RuB (P6̄m2, hexagonal), -2% biaxial strain in the (10-10) plane by r2SCAN -> density of states within about 0.2 eV of the Fermi energy 0.272 states/eV per atom, average Fermi velocity 6.929 10⁵ m/s, E_strain 18.62 meV per atom, mean biaxial stress (tension positive) -15.33 GPa
Ti3Ge (I4/mmm) by r2SCAN -> electrical resistivity at 300 K 48.6 μΩ cm
PtCu₃ (Pm3̄m, cubic), +2.4% biaxial strain in the (001) plane, other dimensions held by MS2 -> calculated VBM–CBM gap 0.00 eV [experiment: unstrained PtCu3 (ordered L1_2, Pm-3m): band gap = 0 eV (metallic, no gap)]
NbW₂C₂N (Amm2, orthorhombic) by SOGGA -> density of states within about 0.2 eV of the Fermi energy 0.135 states/eV per atom